At the r²SCAN level, LaCo2Si2 (space group No. 69) shows a crystal density of 6.479 g/cc, an average nearest-neighbor distance ⟨dNN⟩ of 2.443 Å and an average bond length from Si to its 4 closest atoms of 2.269 Å.

According to r²SCAN, ordered Hf0.5Ti0.5W2 (space group No. 216) has a crystal density of 15.05 g/cc, an average nearest-neighbor distance ⟨dNN⟩ of 2.809 Å, an a-axis lattice constant of 7.515 Å and an average bond length from W to its 6 closest atoms of 2.657 Å.

According to r²SCAN, Zr2CuZn6 (space group No. 191) has a crystal density of 7.448 g/cc, an average nearest-neighbor distance ⟨dNN⟩ of 2.581 Å, an a-axis lattice constant of 7.602 Å, a unit-cell parameter c of 2.843 Å and a ⟨dNN⟩ (Cu site, 14-fold coordination) of 2.835 Å.

According to GGA-PBEsol, ordered Ti0.2Zr0.8 (space group No. 166) has a crystal density of 6.596 g/cc, an average nearest-neighbor distance ⟨dNN⟩ of 2.964 Å, an a-axis lattice constant of 4.886 Å, a unit-cell parameter c of 15.08 Å and a ⟨dNN⟩ (Zr site, 8-fold coordination) of 3.007 Å.

At the r²SCAN level, Ca4P2IBr (space group No. 10) shows a crystal density of 3.124 g/cc, an average nearest-neighbor distance ⟨dNN⟩ of 2.949 Å, an a-axis lattice constant of 7.384 Å, a unit-cell edge length b of 4.266 Å, a unit-cell parameter c of 7.649 Å and an angle β between the conventional lattice vectors a and c of 108.8 degrees.

According to r²SCAN, MgMn2O3 (space group No. 71) (remark: not the ground state) has a crystal density of 4.820 g/cc, an average nearest-neighbor distance ⟨dNN⟩ of 2.157 Å, an a-axis lattice constant of 3.088 Å, a unit-cell edge length b of 4.366 Å, a unit-cell parameter c of 9.312 Å and a ⟨dNN⟩ (Mn site, 4-fold coordination) of 2.187 Å.

At the GGA-PBEsol level, Cr6Al2GaC3 (space group No. 12) shows a crystal density of 5.963 g/cc, an average nearest-neighbor distance ⟨dNN⟩ of 2.123 Å, an a-axis lattice constant of 4.872 Å, a unit-cell edge length b of 8.440 Å, a unit-cell parameter c of 6.590 Å and an angle β between the conventional lattice vectors a and c of 104.2 degrees.

At the HSE06 level, KRb3Sr4BiAs3 (space group No. 107) shows a crystal density of 3.585 g/cc, an average nearest-neighbor distance ⟨dNN⟩ of 3.258 Å, an a-axis lattice constant of 7.827 Å, a unit-cell parameter c of 16.33 Å, an average bond length from Bi to its 5 closest atoms of 3.379 Å and an average bond length from As to its 5 closest atoms of 3.197 Å.

At the r²SCAN level, LaYSbSe (space group P2/m) shows a crystal density of 6.027 g/cc, an average nearest-neighbor distance ⟨dNN⟩ of 3.060 Å, an a-axis lattice constant of 7.527 Å, a unit-cell edge length b of 4.386 Å, a unit-cell parameter c of 7.594 Å and an angle β between the conventional lattice vectors a and c of 109.6 degrees.

According to r²SCAN, Li2Cu (space group No. 123) has a crystal density of 2.975 g/cc, an average nearest-neighbor distance ⟨dNN⟩ of 2.625 Å, an a-axis lattice constant of 2.625 Å, a unit-cell parameter c of 12.54 Å and a ⟨dNN⟩ (Li site, 12-fold coordination) of 2.798 Å.

According to r²SCAN, RuNiCu (space group No. 99) has a crystal density of 10.27 g/cc, an average nearest-neighbor distance ⟨dNN⟩ of 2.511 Å, an a-axis lattice constant of 2.562 Å, a unit-cell parameter c of 11.00 Å and a ⟨dNN⟩ (Ru site, 12-fold coordination) of 2.608 Å.

At the r²SCAN level, TaVN (space group No. 164) shows a crystal density of 11.40 g/cc, an average nearest-neighbor distance ⟨dNN⟩ of 2.094 Å, an a-axis lattice constant of 2.956 Å, a unit-cell parameter c of 9.463 Å and a ⟨dNN⟩ (V site, 3-fold coordination) of 2.016 Å.